Computed values

## BeGaAlSe4 [I-4], In substituting for Al, 1 in 8
r²SCAN results
substitutional energy: 0.9 eV